crystal; symmetry; system; functional; remark; result
monoclinic Ag5Al3 (101) surface; C2/m; -; r2SCAN; -; surface energy 0.85 J/m²
InAs; Pnnm; -; r2SCAN+rVV10; -; magnetic moment 0.00 μB per atom
orthorhombic CsAgNpS3; Cmcm; -; r2SCAN+rVV10; without scattering by spins; "lattice thermal conductivity along a at 300 K by the Boltzmann equation in r2SCAN 3.91 W/(m K); lattice thermal conductivity along b at 300 K by the Boltzmann equation in r2SCAN 1.01 W/(m K); lattice thermal conductivity along c at 300 K by the Boltzmann equation in r2SCAN 2.80 W/(m K); mean lattice thermal conductivity with one isotope of each element at 300 K by the Boltzmann equation in r2SCAN 2.59 W/(m K); lattice thermal conductivity in its best direction at 300 K by the Boltzmann equation in r2SCAN 3.91 W/(m K)"
monoclinic calcium gallogermanate; C2; -; r2SCAN, from the elastic constants; -; "longitudinal sound speed of a polycrystal 6.18 km/s; shear sound speed of a polycrystal 3.07 km/s; Debye temperature from the elastic constants 440 K"
Cd3BeS4; P-43m; carriers: holes; a model fitted to full electron-phonon transport (PBEsol, on bands fitted to HSE06's, with spin-orbit coupling); -; best power factor with holes, as a mean over directions, by a model fitted to full matrix elements 20 μW/(cm K²)
rhombohedral Sr2Pd2Ag15; R-3m; -; r2SCAN; -; phonon-limited resistivity at 300 K 8.4 μΩ cm
orthorhombic Na2PdO2; Immm; -; phonons at Γ and the response to a field (r2SCAN); -; "static permittivity, as AMSET was given it 7.8; polar phonon's effective energy 45 meV"
La2MgGeO6; P21/c; temperature: 300; Boltzmann equation in r2SCAN; -; "mean lattice thermal conductivity at 300 K by the Boltzmann equation in r2SCAN 3.61 W/(m K); lattice thermal conductivity in r2SCAN at 300 K in the worst direction 2.79 W/(m K); ratio of the best direction's lattice thermal conductivity to the worst's at 300 K by the Boltzmann equation in r2SCAN 1.47; mean width of the phonons, as a share of their frequency, at 300 K by the Boltzmann equation in r2SCAN 2.67 %; share of the lattice thermal conductivity that is tunnelling between modes at 300 K by the Boltzmann equation in r2SCAN 13.18 %"
tetragonal ScInS3; I4_1/amd; -; r2SCAN+rVV10; -; formation energy -1.46 eV per atom
hexagonal Fe3Ni13; P-6m2; -; r2SCAN+DMFT at 600 K with a fixed double counting, paramagnetic, from the conductivity under 0.5 eV; -; plasma energy of the conductivity under 0.5 eV by DMFT 5.23 eV
trigonal Y2ScN3; P-3m1; -; B3LYP; -; calculated band gap 1.49 eV
orthorhombic Y3ZrN4; Cmmm; -; r2SCAN; -; "shear modulus 144 GPa; Young's modulus 345 GPa"